Simulation summary

Task: estimate the DFT-r2SCAN result for Ga9 Lu3 Pt2 (space group Imm2).
Answer: ρ(300 K) 50.0 μΩ cm

Q: What does r²SCAN+rVV10 give for CaAg2S2 (space group I41/amd)?
A: The enthalpy of formation is -1.00 eV per atom.